HfO$_2$ (P4$_2$/nmc), at 2.5 gigapascals / N12-SX / calculated E$_g$ (direct) 6.718 eV; vs measured: HfO2 (phase not stated) at ambient pressure: smallest direct gap 5.9 eV